First-principles data

dissociation of adsorbed CH3CCH into adsorbed CH2CCH and H on the Al/Ir-terminated IrAl(110) surface by r²SCAN+rVV10//rev-vdW-DF2 (remark: not checked against measurements) → reaction energy for separately adsorbed reactants and products -0.04 eV
reaction Ti(N(CH3)2)3(Cp)* + H* → Ti(N(CH3)2)2(Cp)* + HN(CH3)2* on Si-terminated C49-TiSi2(021) (axes a < c < b) by RPBE//rev-vdW-DF2 (remark: this method puts whole depositions too far uphill) → reaction energy for separately adsorbed reactants and products -0.47 eV
IrH(PF3)2* dissociation to Ir(PF3)2* + H* at the (111) surface of iridium by RPBE//rev-vdW-DF2 (remark: this method puts whole depositions too far uphill) → reaction energy for separately adsorbed reactants and products 0.07 eV
CH3CH2OH* dissociation to CH3CHOH* + H* at the (111) surface of rhodium by r²SCAN+rVV10//rev-vdW-DF2 (remark: not checked against measurements; the slab's lower magnetic state isn't used) → reaction energy for separately adsorbed reactants and products -0.23 eV
the reaction MoO2Cl2* → MoOCl2* + O* on Mo(321) by r²SCAN+rVV10//rev-vdW-DF2 (remark: this method puts whole depositions too far uphill) → reaction energy for separately adsorbed reactants and products -0.43 eV
reaction Ta((CH3)3CN)(NH3)* → Ta((CH3)3CNH)(NH2)* on N-terminated ε-TaN(10-11) by RPBE//rev-vdW-DF2 (remark: this method puts whole depositions too far uphill) → reaction energy for separately adsorbed reactants and products -0.65 eV
SiCH3* ⟶ CH3* + Si* at the Ni-terminated (100) facet of δ-phase Ni2Si (lattice constants b < a < c) by RPBE//rev-vdW-DF2 (remark: not checked against measurements; the surface itself rearranges) → reaction energy for separately adsorbed reactants and products 0.49 eV
the reaction CNH* → NH* + C* on Al/Sc-terminated Al3Sc(111) by r²SCAN+rVV10//rev-vdW-DF2 (remark: not checked against measurements; an adsorbed atom has sunk below the surface) → reaction energy for separately adsorbed reactants and products -1.80 eV
dissociation of adsorbed AlH3F into adsorbed AlH3 and an adsorbed F atom on Al-terminated γ-TiAl(110) by optB88-vdW//rev-vdW-DF2 (remark: this method puts whole depositions too far uphill; a bond is so stretched that an adsorbate may be little more than its pieces) → reaction energy for separately adsorbed reactants and products 0.76 eV
clean Ru(0001), reaction OctSH → C8H17S* + H* (by S-H scission; OctSH = 1-octanethiol), A = 1.57 nm² per cell by optB88-vdW//r²SCAN+rVV10 (remark: not checked against measurements) → ΔE_r for forming the adsorbed products from the non-interacting reactants, with the surface annealed -3.44 eV
amorphous phase of La2O3, reaction La-O + HF → La-F + H-O of one molecule with one La-O bond, attack at the La of one LaO7 unit, on a typical 2.46 Å bond whose leaving O is shared by 4 La at 104°, 106° and 135° to it by rev-vdW-DF2 on r²SCAN+rVV10 geometries (remark: the same calculation in r2SCAN+rVV10 missed its lab check on reaction energies; a learned potential made the glass; other bonds change too; the search is unsure in glasses with a metal; the molecule falls apart with no barrier) → energy of reaction from the separated gas molecule and glass, negative when energetically favored -1.40 eV
non-crystalline Al2O3 with 7.2 surface OH groups per square nanometer, reaction Hf(MeCp)2Me(OMe) → Hf(MeCp)2(OMe)* + Me* (Hf(MeCp)2Me(OMe) = methoxo(methyl)bis(methylcyclopentadienyl)hafnium), A = 2.22 nm² per cell by rev-vdW-DF2//r²SCAN+rVV10 (remark: not checked against measurements; one patch of a glass that a learned potential made; other bonds change too; the slab has a lower form) → adsorbed-product state energy with respect to the isolated reactants -0.45 eV
unpassivated clean GaN(11-20) surface, reaction Al (adatom) + Ga (top layer) → Al (top layer) + Ga (adatom) (an adatom's exchange into the top layer), A = 1.14 nm² per surface cell by r²SCAN+rVV10 (remark: not checked against measurements) → energy of reaction -1.72 eV
SiCl3I(ads) → SiCl2I(ads) + Cl(ads) on Si-terminated TaSi2(10-12) by optB88-vdW//rev-vdW-DF2 (remark: not checked against measurements) → reaction energy for separately adsorbed reactants and products -1.19 eV
reaction Mo(N(CH3)2)2(NH2)* → Mo(N(CH3)2)2(NH)* + H* on Mo/N-terminated β-Mo2N(001) by r²SCAN+rVV10//rev-vdW-DF2 (remark: this method puts whole depositions too far uphill) → reaction energy for separately adsorbed reactants and products -0.34 eV
Al(CH3CH(CH3)O)I2(ad) dissociation to AlI2(ad) + CH3CH(CH3)O(ad) over Al3Ti(110) (Al termination) by rev-vdW-DF2 (remark: this method puts whole depositions too far uphill) → reaction energy for separately adsorbed reactants and products 0.41 eV
surface reaction Ti(NH)F3_ads → TiF3_ads + NH_ads at the N/Ti-terminated (100) surface of TiN by RPBE//rev-vdW-DF2 (remark: this method puts whole depositions too far uphill) → reaction energy for separately adsorbed reactants and products 1.74 eV
Si30C10O55H30 supercell representing OSG (SiCOH) with 1 terminal methyl per 3 Si, reaction Si-CH3 + HCl → Si-Cl + CH4 of one molecule with one Si-CH3 bond, typical-bond average, N = 3 by r²SCAN+rVV10 (remark: this method missed its lab check on reaction energies; the glass is a bond-switching model) → reaction energy E_rxn (w.r.t. the isolated molecule and bare glass, by-product outgassed, negative if downhill) -1.00 eV
the reaction SiH3CH2CHCH2* → CH2CHCH2* + SiH3* on Si-terminated MnP-type RhSi(011) (axes b < a < c) by RPBE//rev-vdW-DF2 (remark: not checked against measurements) → reaction energy for separately adsorbed reactants and products -0.80 eV
Si0.5Ge0.5(100)-2×1 capped with one H per dimer atom, etch step (*Ge)(*GeH)(*Si)SiH + F2(g) → (*Ge)(*Si)SiHF + *GeHF (F2 breaking the Si-Ge dimer bond), reactant-state bonds at one Si centre: r(Si–H) = 1.49 Å, r(Si–Si) = 2.36 Å, r(Si–Ge) = 2.40/2.45 Å, cell area = 1.22 nm² by r²SCAN+rVV10 (remark: not checked against measurements; one random arrangement of the alloy) → energy change from the separated reactants to the product -7.13 eV, product energy relative to the isolated reactants, at the most favourable site found -7.21 eV
compacted SiO2 glass, reaction Si-O + HF → Si-F + H-O of one molecule with one Si-O bond, minimum over the sampled bonds of this type by PBE0-D3(BJ) on r²SCAN+rVV10 geometries (remark: the same calculation in r2SCAN+rVV10 missed its lab check on reaction energies; the glass is a bond-switching model) → energy of reaction from the separated gas molecule and glass, negative when energetically favored -1.13 eV
bare Cu(111), reaction Hf(NEtMe)4 → C12H31HfN4* + H* (by C-H scission; Hf(NEtMe)4 = tetrakis(ethylmethylamido)hafnium) at a full inhibitor layer of acetylacetone (enol) (bound by Hacac → C5H7O2* + ½ H2; 2.7 per nm²), 1.48 nm² cell by optB88-vdW//r²SCAN+rVV10 (remark: not checked against measurements; a product has no bond to the surface, and might desorb; the inhibitors move aside, over an unknown barrier) → adsorbed-product state energy with respect to the isolated reactants -0.06 eV
the reaction CH3C(CH3)N* → CH3C(CH2)N* + H* on W(110) by optB88-vdW//rev-vdW-DF2 (remark: not checked against measurements) → reaction energy for separately adsorbed reactants and products -0.58 eV
fluorinated wurtzite ZnO(10-10), with 11.9 F per nm², ligand transfer F* + GaCl3 → Cl* + GaFCl2, which hands Cl to a top Zn atom (originally bonded to 4 F and 1 O), 1.34 nm² cell by RPBE//r²SCAN+rVV10 (remark: not checked against measurements; a surface atom is also pulled from its site; the surface is metastable, as it has a lower form) → ΔE from separated reactants to adsorbed products, prior to desorption 0.23 eV